Simulation summary

Formula & Symmetry & System & Method & Result \\
\hline
zirconium germanate (ZrGeO4) & #166 & shear strain of +3.6% between the [1-100] and [0001] directions & GLLB-SC & computed band gap 8.40 eV \\
NaCdHBr2 & #47 & at 5 GPa & HSE06@PBE & computed smallest direct gap 3.535 eV \\
LiAuS2 & #1 & - & PBE & energy relative to the C2/c order 31.26 meV/atom \\
β-tridymite silicon dioxide & - & shear strain of +2.25% between the [0001] and [1-100] directions & PBE & mean distance to the nearest neighbour 1.615 Å; shortest distance from Si to its first shell of neighbours 1.612 Å; longest distance from Si to its first shell of neighbours 1.620 Å \\